Simulation summary

LAK + Boltzmann transport run on H/Mo(111) (bcc) with one H adatom per cell, slab cell with in-plane area A = 155 Å^2 (remark: the same calculation in r2SCAN missed its lab check) finished: complement of the specularity parameter, 1 - p (0 for specular scattering) = 0.947, surface-scattering contribution to the resistivity–thickness product per surface, thick-film limit = 11.26 μΩ cm nm, σd (diffuse scattering, per defect) = -0.2 Å², Δ(ρd) at 1 defect/nm², relative to the clean surface = -0.02 μΩ cm nm
r²SCAN-D4//ωB97X-D3(BJ) run on gaseous GaCl2(OtBu), name: (tert-butoxo)dichlorogallium (remark: not checked against measurements) finished: ionisation energy (vertical) = 9.89 eV, IP_ad = 9.22 eV, vertical first electron affinity = 0.20 eV, EA_adiab = 1.58 eV, anion vertical detachment energy = 3.04 eV
BEEF-vdW on rescaled rev-vdW-DF2 geometries run on I in place of one Rh atom 4.5 Å below the stepped Rh(211) surface (remark: the same calculation in rev-vdW-DF2 missed its lab check on pure metals) finished: I_Rh defect formation energy with chemical potentials fixed by gas-phase HI minus ½ H2 for I and the elemental solid for Rh = 2.37 eV
ωB97M(2)//ωB97M-V run on gas-phase reaction CoCl2(tmeda) + H2 → CoHCl(tmeda) + HCl, tmeda: tetramethylethylenediamine (remark: not checked against measurements; the saddle lies below the separated products; oxidative addition wasn't searched) finished: enthalpy of activation, ΔH‡, at T = 298 K for a single step, with separated reactants as the zero of enthalpy = 123.9 kJ/mol
PBE0-D3(BJ)/SMD//B3LYP-D4 with 12 explicit outer waters run on [Cu(C2H6O7P2)(H2O)3](aq) + H2O ⇌ [Cu(C2H5O7P2)(H2O)4]⁻(aq) + H⁺(aq), ligand, in any protonation state: 1-hydroxyethane-1,1-diphosphonate (remark: the same calculation in ωB97M-V/SMD missed its lab check; the method's mean absolute error on like measurements is 2.2 log units) finished: acid ionization constant (pK_a) at 25 °C = 5.6
r²SCAN + harmonic transition-state theory run on regular Si-O bond near the interface of orthorhombic Hf0.5Zr0.5O2(100) on amorphous SiO2, 0.6 Å into the amorphous SiO2 from interface 1, total charge 0, reaction: Si-O + H2 → Si-H + H-O (remark: one path at one site in one model; may include a change elsewhere in the stack; only H's modes are counted; no tunnelling; not checked against measurements) finished: forward H/D kinetic isotope effect at 125 °C = 0.8, forward H/D kinetic isotope effect at 400 °C = 1.2, deuterium kinetic isotope effect (kH/kD) for the backward reaction at 125 °C = 2.1, deuterium kinetic isotope effect (kH/kD) for the backward reaction at 400 °C = 1.6
rev-vdW-DF2 run on Al(N(CH3)2)* + H* → Al* + HN(CH3)2* on Al/Ir-terminated IrAl(110) (remark: this method missed its lab check; the saddle has no imaginary mode on a rigid slab; the saddle is only one stage's, and another may be higher; DFT didn't follow the whole path) finished: activation energy relative to the separately adsorbed reactants = 1.24 eV
PBEsol + transition-state theory with r²SCAN vibrations run on nickel silicide (NiSi2) in #225, complex of one Ni atom on an Si site and one Si vacancy (remark: the same calculation in r2SCAN missed its lab check on diffusion in compounds) finished: lg D of the migrating defect, D in cm² s⁻¹, 300 °C = -15.7
ωB97X-D3(BJ) run on gaseous Ir(EtCp)(CO)2⁻, doublet, anion of: dicarbonyl(ethylcyclopentadienyl)iridium finished: Hirshfeld charge on Ir = 0.01 e, Hirshfeld fragment charge q(EtCp) = -0.45 e, minimum Hirshfeld charge on a single CO ligand = -0.29 e, most positive Hirshfeld charge on a single CO ligand = -0.27 e, Hirshfeld spin density on Ir = 0.30, Hirshfeld spin population on the ethylcyclopentadienyl ligand = 0.23
PBEsol + transition-state theory with r²SCAN vibrations run on cobalt silicide (CoSi2) in #225, 0.2 atomic percent excess cobalt (remark: the same calculation in r2SCAN missed its lab check on diffusion in compounds; the vibrations may not be converged with the k-points; a lower path may exist) finished: log10 D_Si (cm²/s) at 100 °C, net transport, not tracer = -54.1, log10 D_Si (cm²/s) at 300 °C, net transport, not tracer = -35.5, log10 D_Si (cm²/s) at 400 °C, net transport, not tracer = -30.3
ωB97M-V//ωB97X-D3(BJ) run on CCl + I⁺ + 2e⁻ channel in the electron ionization of gas-phase CClI finished: thermodynamic energy threshold E_thr at 0 K = 12.15 eV
scalar-relativistic r²SCAN run on isolated system of one neutral nitrogen atom and one neutral barium atom, lowest-energy state found, with respect to the isolated atoms (remark: not checked against measurements) finished: two-body interaction energy at 0.2 Å separation = 7168.2 eV, two-body interaction energy at 0.25 Å separation = 4416.6 eV, two-body interaction energy at 0.3 Å separation = 2913.8 eV, two-body interaction energy at 0.35 Å separation = 2030.0 eV, two-body interaction energy at 0.4 Å separation = 1459.0 eV, two-body interaction energy at 0.45 Å separation = 1062.3 eV